Computed values

DFT-LDA run on calcium manganese oxide Ca2MnO3 in #71 finished: magnetic moment = 0.5 μ_B/atom
DFT (PBEsol) run on HgSb2Te2Cl2 in #12 finished: Hill-averaged shear modulus GH = 7.35 GPa, E_VRH = 19.66 GPa, ν (Hill average) = 0.338, polycrystalline longitudinal sound velocity = 2.183 km/s, transverse sound velocity vt of the polycrystalline aggregate = 1.081 km/s
HSE06 hybrid DFT run on sodium niobium sulfide NaNbS3 in #148 finished: stiffness matrix element C13 = 21.44 GPa, stiffness matrix element C33 = 40.19 GPa, stiffness matrix element C44 = 11.30 GPa, ν (Hill average) = 0.318, polycrystalline longitudinal sound velocity = 4.334 km/s, transverse sound velocity vt of the polycrystalline aggregate = 2.240 km/s
r2SCAN meta-GGA run on Sc2PbHfO6 in R3 finished: E_form = -3.2 eV/atom